DFT results

Within PET-OMat-S (machine-learned potential), the neutral Ni self-interstitial (Ni_{i}) in Zr3Ti4NiSi8 (Pm) (32-atom cell, from the pure elements) is found to have an energy of formation of -0.2 eV. Within HSE, neutral antisite Rh on the Hf sublattice (Rh_{Hf}) in HfIrRh2 (P4/mmm) (32-atom cell, from the pure elements) (remark: doubtful: it includes the strain energy of another functional's geometry) is found to have an energy of formation of 4.2 eV. Within WC, a neutral As vacancy defect (Vac_{As}) (next to 2 Al and 2 In) in In3Al2P2As3 (Imm2) (30-atom cell, from the pure elements) (remark: doubtful: it includes the strain energy of another functional's geometry) is found to have an energy of formation of 3.0 eV. A neutral Sb vacancy defect (Vac_{Sb}) (site 1 of 4) in ordered InAs0.2Sb0.8 (Cm) (30-atom cell, from the pure elements) was studied in HSE (remark: doubtful: it includes the strain energy of another functional's geometry), where its energy of formation equals 2.8 eV. Within r2SCAN+rVV10, the neutral O self-interstitial (O_{i}) in nickel metavanadate (NiV2O6) (C2/c) (36-atom cell, from the pure elements) (remark: doubtful: it includes the strain energy of another functional's geometry) is found to have an energy of formation of 1.0 eV. Neutral antisite As on the In sublattice (As_{In}) (site 2 of 3) in In6N5As (P31m) (36-atom cell, from the pure elements) was studied in MS-B86bl (remark: doubtful: it includes the strain energy of another functional's geometry), where its energy of formation equals 1.7 eV. Within optB88-vdW, a neutral Sn vacancy defect (Vac_{Sn}) (next to 6 S) in a sheet of Sn2PtS5Se (27-atom cell, from the pure elements) (remark: doubtful: it includes the strain energy of another functional's geometry) is found to have an energy of formation of 4.4 eV. Within LDA, neutral antisite Tl on the Al sublattice (Tl_{Al}) in NaTl2AlF6 (Fm-3m) (40-atom cell, from the pure elements) (remark: doubtful: it includes the strain energy of another functional's geometry) is found to have an energy of formation of 7.7 eV.